Calculated properties

r2SCAN run on Sr2P4O12·6H2O (space group P-1) finished: elastic stiffness constant C24 = 3.7 GPa, elastic stiffness constant C25 = -0.1 GPa, elastic stiffness constant C26 = 7.5 GPa, elastic stiffness constant C34 = 2.5 GPa, elastic stiffness constant C35 = -0.8 GPa, elastic stiffness constant C36 = -2.0 GPa
r2SCAN run on Co6CuP4 (space group P-6m2, No. 187) finished: resistivity–mean free path product along the worst axis = 44.7 ×10⁻¹⁶ Ω m²
r2SCAN run on La2Ir4GaSi3 (space group P-4m2, No. 115) finished: density of states at the Fermi energy = 0.58 per eV per atom
HSE06 run on InAl3Te4 (space group P63mc, No. 186) finished: computed E_g^dir = 2.00 eV, computed fundamental gap including spin–orbit effects = 1.28 eV, computed E_g^dir (with SOC) = 1.89 eV